Computed values

| compound | symmetry | system | functional | remark | E_surf [J m⁻²] |
|---|---|---|---|---|---|
| Ni3Sn2Sb2 | C2/m | (001) surface, 5.2 Å film | PET-OMat-S (machine-learned potential) | - | 0.40 |
| ordered GeS0.5Te0.5 | Cm | (010) surface, 12.1 Å film | r²SCAN | doubtful: it includes the strain energy of another functional's geometry | 0.25 |
| Li2AuSn | F-43m | (110) surface, 6.8 Å film | GGA-PBEsol | - | 0.84 |
| B2 ScAl | Pm-3m | (110) surface, 16.6 Å film | GGA-PBEsol | - | 1.47 |